Calculated properties

[LDA] Ge₃Hf₃N₈ (No. 6): mean distance from the Hf site to its 4 nearest neighbours = 2.005 Å
[r²SCAN] Hf₃Si₃N₈ (No. 5): mean distance from the Hf site to its 4 nearest neighbours = 2.073 Å
[PBE] Hf₂SiN₄ (No. 9): mean distance from the Hf site to its 4 nearest neighbours = 2.138 Å
[PBEsol] HfGeSi4O12 (C2): mean distance from the Hf site to its 4 nearest neighbours = 1.929 Å
[PBE] HfSi₃O₈ (No. 5): mean distance from the Hf site to its 4 nearest neighbours = 1.948 Å
[PBEsol] HfSiN₂O (No. 9): mean distance from the Hf site to its 4 nearest neighbours = 2.048 Å
[PBEsol] HfCuCaO₄ (No. 107) (remark: doubtful): mean distance from the Hf site to its 4 nearest neighbours = 2.096 Å
[r²SCAN+D3(BJ)] NaHHf2O5 (Cm): mean distance from the Hf site to its 4 nearest neighbours = 2.029 Å
[PBEsol] HfSi₂N₄ (No. 9): mean distance from the Hf site to its 4 nearest neighbours = 2.082 Å
[PBE] HfSiO4 (C2): mean distance from the Hf site to its 4 nearest neighbours = 1.948 Å
[PBEsol] HfZrO₄ (No. 5): mean distance from the Hf site to its 4 nearest neighbours = 1.937 Å
[PBEsol] HfGe3Si2N8 (C2): mean distance from the Hf site to its 4 nearest neighbours = 2.021 Å
[PBE] GeHf₅N₈ (No. 6): mean distance from the Hf site to its 4 nearest neighbours = 2.074 Å
[PBE] HfGeSiN₄ (No. 6): mean distance from the Hf site to its 4 nearest neighbours = 2.021 Å
[PBEsol] Ge₂HfN₄ (No. 11): mean distance from the Hf site to its 4 nearest neighbours = 2.039 Å
[PBE] HfSnSiO₆ (No. 3): mean distance from the Hf site to its 4 nearest neighbours = 1.940 Å
[PBEsol] HfGe₂Si₃N₈ (No. 6): mean distance from the Hf site to its 4 nearest neighbours = 1.987 Å
[PBEsol] Hf₆SnGe₇ (No. 12): mean distance from the Hf site to its 4 nearest neighbours = 2.813 Å
[PBEsol] In₂GeHfO₇ (No. 8): mean distance from the Hf site to its 4 nearest neighbours = 1.959 Å